Simulation summary

Q: What does DFT-r2SCAN give for MnAu5Cu (P4/mmm)?
A: The lattice parameter a is 4.127 Å and the c lattice constant is 7.045 Å.

Q: What does DFT-r2SCAN give for indium at the tin position (In_Sn) in Rh7Sn (Fm-3m) (1 in 4)?
A: The lattice parameter a is 7.716 Å, the ⟨d⟩ from the doped site to its 12 NNs is 2.734 Å and the relative change in volume per atom is -0.070 %.

Task: estimate the DFT-r2SCAN result for tellurium at the astatine position (Te_At) in Fr2LiYAt6 (I4/mmm) (1 in 18) (remark: doubtful: the k-mesh, or the interpolation on it, may be too coarse).
Answer: lattice parameter a 8.747 Å and c lattice constant 12.41 Å

Q: What does r²SCAN+rVV10 give for scandium at the indium position (Sc_In) (site 1 of 2) in In3Te4 (R-3m) (8.33% Sc)?
A: The lattice parameter a is 4.273 Å, the c lattice constant is 41.36 Å, the ⟨d⟩ from the doped site to its 6 NNs is 2.962 Å and the relative change in volume per atom is 0.461 %.

Q: What does DFT-r2SCAN give for MgTi2O4 (R3m)?
A: The lattice parameter a is 5.872 Å and the c lattice constant is 15.12 Å.

Q: What does DFT-r2SCAN give for boron at the silicon position (B_Si) in wurtz-stannite Cu2CdSiSe4 (1 in 4)?
A: The lattice parameter a is 7.922 Å, the lattice parameter b is 6.763 Å, the c lattice constant is 6.533 Å, the ⟨d⟩ from the doped site to its 4 NNs is 2.091 Å and the relative change in volume per atom is -2.395 %.

Task: estimate the DFT-PBEsol result for a (11-20) film of SrIn2SnO6 (about 11 Å thick (on the ordered crystal's own axes)).
Answer: lattice parameter a 6.663 Å, lattice parameter b 8.658 Å, mean NN distance 2.118 Å and thickness between the outermost atoms 10.21 Å

Task: estimate the DFT-r2SCAN result for cadmium at the silver position (Cd_Ag) in Pd3AgZn (C2/m) (1 in 6).
Answer: lattice parameter a 14.87 Å, lattice parameter b 2.890 Å, c lattice constant 7.229 Å, ⟨d⟩ from the doped site to its 12 NNs 2.854 Å and relative change in volume per atom 0.366 %

Task: estimate the DFT-r2SCAN result for RhPt3Al4 (R3).
Answer: lattice parameter a 6.869 Å and c lattice constant 8.416 Å

Task: estimate the DFT-r2SCAN result for ScRuPtSn (I-4m2).
Answer: lattice parameter a 4.316 Å and c lattice constant 7.196 Å

Q: What does DFT-r2SCAN give for rhenium at the silicon position (Re_Si) in SiO2 (P6_322) (25% Re)?
A: The lattice parameter a is 5.088 Å, the c lattice constant is 9.182 Å, the ⟨d⟩ from the doped site to its 4 NNs is 1.895 Å and the relative change in volume per atom is 9.425 %.

Task: estimate the DFT-r2SCAN result for Ta substituting for Ge in chalcopyrite ZnGeAs2 (I-42d) (25% Ta).
Answer: lattice parameter a 5.689 Å, c lattice constant 11.35 Å, ⟨d⟩ from the doped site to its 4 NNs 2.474 Å and relative change in volume per atom 1.922 %

Task: estimate the r²SCAN+D3(BJ) result for Ti2S2SeTe (Pm).
Answer: lattice parameter a 6.039 Å, lattice parameter b 3.380 Å, c lattice constant 6.882 Å, crystallographic density Dx 4.566 g cm⁻³, mean NN distance 2.482 Å and avg. distance from Ti to its 6 NNs 2.557 Å

Task: estimate the DFT-r2SCAN result for Rh2Pd (P-3m1).
Answer: lattice parameter a 2.711 Å and c lattice constant 6.649 Å

Task: estimate the r²SCAN+D3(BJ) result for Si substituting for Ti in 1T-TiS2 (P-3m1) (1 in 9).
Answer: lattice parameter a 3.400 Å, c lattice constant 5.707 Å, ⟨d⟩ from the doped site to its 6 NNs 2.308 Å and relative change in volume per atom -0.051 %

Q: What does DFT-r2SCAN give for Co substituting for Si (site 7 of 8) in Si8Ge5Sn3 (Cm) (1 in 16)?
A: The lattice parameter a is 17.65 Å, the lattice parameter b is 3.945 Å, the c lattice constant is 13.35 Å, the ⟨d⟩ from the doped site to its 4 NNs is 2.373 Å and the relative change in volume per atom is -1.540 %.